Computed values

Nb$_4$AuZnC$_2$ [P$\bar{6}$m2]; DFT (r2SCAN); average DOS within approximately ±0.4 eV of the Fermi level: 0.457 states/eV per atom
SnSiO3 [R-3], neutral Sn vacancy, 30-atom cell, from the pure elements; r2SCAN+rVV10 (remark: doubtful: it includes the strain energy of another functional's geometry); formation energy E$_f$: 5.61 eV
Sc$_4$C$_2$SSe [P$\bar{6}$m2], Si-on-C substitution (SiC), 1 in 8; N12; average DOS within approximately ±0.4 eV of the Fermi level: 0.168 states/eV per atom
LaRh2B2N [I4/mmm]; DFT (r2SCAN); unit cell dimension a: 3.901 angstrom; length of lattice vector c: 9.924 angstrom
V2WSi2 [P4/mbm]; PET-OMAD-S (machine-learned potential); Hill-averaged shear modulus G$_H$: 107.2 GPa; polycrystalline Young's modulus (Hill): 274.6 GPa; C$_{11}$: 356.5 GPa; C$_{12}$: 191.7 GPa; C$_{13}$: 134.6 GPa; C$_{33}$: 280.3 GPa
Bi2Se2Te [R3m], sheet, 1 layer; PET-OMat-S+D3(BJ) (machine-learned potential); cleaving energy: 0.38 J/m²
YInSe$_3$ [R3c]; DFT (PBEsol) (remark: without LO-TO splitting); top zone-centre optical mode: 206 cm^-1
BaSr, (10$\bar{1}$0)-oriented film, about 11 Å thick, with Ca for the outermost Ba; hybrid DFT (HSE06); average DOS within approximately ±0.2 eV of the Fermi level: 1.034 states/eV per atom
Cr$_2$Pd$_6$Ni(010) slab [Fmmm], 11.1 Å film; hybrid DFT (HSE06) (remark: not the ground state; doubtful: it includes the strain energy of another functional's geometry); γ$_{surf}$: 1.20 J/m²
Ta$_2$WO$_6$(001) slab [P4$_2$/mnm], 12.7 Å film; hybrid DFT (HSE06); average DOS within approximately ±0.2 eV of the Fermi level: 0.235 states/eV per atom
YCo$_2$AlC [Cmcm], Cu-on-Co substitution (CuCo), 1 in 12; hybrid DFT (HSE06); average DOS within approximately ±0.4 eV of the Fermi level: 0.319 states/eV per atom
La$_2$Ru$_3$Fe [R$\bar{3}$m], neutral Ru vacancy (VRu), 24-atom cell; hybrid DFT (HSE06); average DOS within approximately ±0.4 eV of the Fermi level: 0.569 states/eV per atom; spin polarization near the Fermi level: -16.55 %; total spin magnetic moment of the cell: 10.28 μB; largest local magnetic moment (spin contribution): 3.257 μB
PtSnS$_4$ [C2/m]; SevenNet-l3i5+D3(BJ) (machine-learned potential); atomic volume: 20.4 Å³/atom
FeAl6 [Cmcm], Si substituting for Al (site 1 of 3), 1 in 24; HISS; average DOS within approximately ±0.4 eV of the Fermi level: 0.223 states/eV per atom
rhombohedral BiNaF6 [R-3, no. 148], F_{i} (q = 0), 32-atom supercell, elemental reference states; DFT (PBEsol) (remark: doubtful: it relaxed to a cell whose proportions differ from the given one's by over 8%); formation energy E$_f$: 0.88 eV
Pd$_7$Al$_3$(110) slab [C2/m], 3.9 Å film; hybrid DFT (HSE06); work function φ: 4.66 eV
Au$_3$Ag$_2$Sn$_2$ [C2/m], Cd-on-Ag substitution (CdAg), 1 in 8; DFT (PBEsol); unit cell dimension a: 11.65 angstrom; b-axis length: 3.687 angstrom; length of lattice vector c: 6.728 angstrom; average nearest-neighbor distance at the 12-coordinate dopant site: 3.099 angstrom; relative change in volume per atom: 2.681 %
Zr4Au4Al3Ga [P-43m]; r2SCAN+D3(BJ)-ATM; atomic volume: 20.5 Å³/atom
Sc$_2$CuGa$_2$ [C2/m]; DFT (PBEsol); average DOS within approximately ±0.4 eV of the Fermi level: 0.698 states/eV per atom
La$_2$S$_3$ (dilanthanum trisulfide) [C2/m], (010) surface, 6.3 Å film; DFT (PBEsol); conduction band minimum below the vacuum level: 2.61 eV
In$_2$Ga$_6$As$_2$Bi$_5$Sb [Fmm2]; DFT (PBEsol); formation energy: -0.02 eV atom⁻¹
Fe3Co2Ni3 [P4mm], (110) surface, 3.4 Å film; DFT (r2SCAN); γ$_{surf}$: 2.43 J/m²
Mo$_2$V$_2$Se$_7$Te [Cm], Sc-on-vanadium substitution (Sc$_\text{V}$) (next to 4 Se and 2 Te), 1 in 4; PET-OMat-S (machine-learned potential) (remark: doubtful: it includes the strain energy of another functional's geometry); substitution energy: -0.63 eV
Mo$_2$Se$_3$Te [Pm], isolated sheet, 3 layers; r2SCAN+D3(BJ) (remark: doubtful); work function φ: 5.37 eV